MgFeSnO₄ (Imma, no. 74); r2SCAN+U; ∂E_g/∂p: 16.2 meV/GPa; computed dE_g/d ln V: -2.41 eV; computed hydrostatic deformation potential of the lowest direct gap (dE/d ln V): -2.32 eV; slope of ln(magnetic moment) vs. ln(volume): 0.06; bulk modulus (K): 149 GPa